Simulation summary

OH-terminated amorphous SiO2 (4.1 OH nm⁻²), RuO4 adsorbed on a full inhibitor layer of pivalic acid (bound by tBuCOOH + OH* → C5H9O2* + H2O; 2.8 per nm²), less one molecule per cell,, 1.45 nm² periodic slab model by rev-vdW-DF2//r2SCAN+rVV10 (remark: not checked against measurements; one patch of a glass that a learned potential made; the slab has a lower form) => molecular ΔE_ads (negative for binding) -0.46 eV
amorphous Si3N4 with surface densities of 4.3 NH2 and 4.3 NH per nm², trichloro(cyclopentadienyl)hafnium adsorbed on a full inhibitor layer of acetic acid (bound by AcOH + NH2* → C2H3O2* + NH3; 4.3 per nm²), 1.16 nm² periodic slab model by HSE06-D3(BJ)//r2SCAN+rVV10 (remark: not checked against measurements; one patch of a glass that a learned potential made; the slab has a lower form) => molecular ΔE_ads (negative for binding) -1.03 eV
bare (111) face of copper, bis(cyclopentadienyl)ruthenium adsorbed on a full inhibitor layer of pyridine (bound by pyridine → C5H4N* + ½ H2; 4.7 per nm²), less one molecule per cell,, 1.48 nm² periodic slab model by optB88-vdW//r2SCAN+rVV10 (remark: not checked against measurements) => molecular ΔE_ads (negative for binding) -0.81 eV
bare Mo(110), (cyclopentadienyl)indium adsorbed, 1.12 nm² cell by RPBE//r2SCAN+rVV10 (remark: not checked against measurements; the adsorbed molecule has a nearly broken bond) => molecular ΔE_ads (negative for binding) -0.88 eV
bare (110) face of tungsten, tetrakis(dimethylamido)hafnium adsorbed on a full inhibitor layer of trimethoxy(phenyl)silane (bound by SiPh(OMe)3 → SiC9H13O3* + ½ H2; 1.3 per nm²), 1.48 nm² periodic slab model by optB88-vdW//r2SCAN+rVV10 (remark: not checked against measurements) => molecular ΔE_ads (negative for binding) -1.30 eV
OH-terminated amorphous Al2O3 (7.2 OH nm⁻²), tricarbonyl(cycloheptatriene)molybdenum adsorbed on a full inhibitor layer of acetylacetone (enol) (bound by Hacac + OH* → C5H7O2* + H2O; 3.6 per nm²), 1.11 nm² periodic slab model by rev-vdW-DF2//r2SCAN+rVV10 (remark: not checked against measurements; one patch of a glass that a learned potential made; the slab has a lower form) => molecular ΔE_ads (negative for binding) -0.60 eV
OH-terminated amorphous Ta2O5 (4.7 OH nm⁻²), 3-hexyne adsorbed, 1.27 nm² periodic slab model by rev-vdW-DF2//r2SCAN+rVV10 (remark: not checked against measurements; one patch of a glass that a learned potential made; the slab has a lower form) => molecular ΔE_ads (negative for binding) -0.88 eV
OH-terminated amorphous HfO2 (6.7 OH nm⁻²), dichlorobis(cyclopentadienyl)hafnium adsorbed on a full inhibitor layer of (dimethylamino)trimethylsilane (bound by SiMe3(NMe2) + H* → SiC3H9* + C2H7N; 2.5 per nm²), less one molecule per cell,, 1.19 nm² periodic slab model by r2SCAN+rVV10 (remark: not checked against measurements; one patch of a glass that a learned potential made) => molecular ΔE_ads (negative for binding) -1.06 eV
pristine Ge(100) with tilted dimers in a p(2×2) arrangement, SiH4 adsorbed, 1.28 nm² periodic slab model by rev-vdW-DF2//r2SCAN+rVV10 (remark: this method missed its lab check on desorption) => molecular ΔE_ads (negative for binding) -0.28 eV
clean TiN(100), pivalic acid adsorbed, 1.16 nm² periodic slab model by rev-vdW-DF2//r2SCAN+rVV10 (remark: not checked against measurements) => molecular ΔE_ads (negative for binding) -1.13 eV
AlN(0001) with 3/4 ML NH2 and 1/4 ML NH3 on the top-layer Al atoms, tetrakis(tert-butoxo)hafnium adsorbed, 1.00 nm² periodic slab model by rev-vdW-DF2//r2SCAN+rVV10 (remark: not checked against measurements; crowded by its periodic images; the polar slab has an unscreened field) => molecular ΔE_ads (negative for binding) -0.99 eV
bare (0001) face of ruthenium, HfCl4 adsorbed on a full inhibitor layer of 1-hexyne (bound by BuCCH → C6H9* + ½ H2; 6.3 per nm²), 1.57 nm² periodic slab model by rev-vdW-DF2//r2SCAN+rVV10 (remark: not checked against measurements) => molecular ΔE_ads (negative for binding) -0.29 eV
Cu2O(100) with 5.6 bridging OH per nm² (a model of copper's native oxide), H2 adsorbed on a full inhibitor layer of bis(dimethylamino)dimethylsilane (bound by SiMe2(NMe2)2 + H* → SiC4H12N* + C2H7N; 1.4 per nm²), 1.43 nm² cell by rev-vdW-DF2//r2SCAN+rVV10 (remark: r2SCAN+rVV10 missed its lab check on layers' densities and losses) => molecular ΔE_ads (negative for binding) -0.03 eV